| Compound | Space group | System | Method | Result |
|---|---|---|---|---|
| Ru2As3P | Pm | -2.4% biaxial strain in the (001) plane | DFT-HSE06 | V/N 15.3 Å^3/atom |
| InTa3Bi5 | P6/mmm | -3% biaxial strain in the (10-10) plane, other dimensions held | rev-vdW-DF2 | density of states within about 0.2 eV of the Fermi energy 0.533 states/eV per atom |